First-principles data

compound; method; result
Pd3Sn(100) with a LaS(100) overlayer, coincidence cell 2; r2SCAN+rVV10; "work of separation W_sep 2.71 J/m²; shortest interatomic distance across the interface 3.00 angstrom; Φ(LaS) − Φ(Pd3Sn) -2.86 eV"
InBO3(10-14) with an AlN(10-10) overlayer; r2SCAN+rVV10; "work of separation W_sep 2.31 J/m²; shortest interatomic distance across the interface 1.79 angstrom; interface dipole (ID) -1.02 eV"